## Ca2AuGa5 (space group Amm2, No. 38), (113) slab
RPBE results
adsorption energy of H by RPBE: -0.17 eV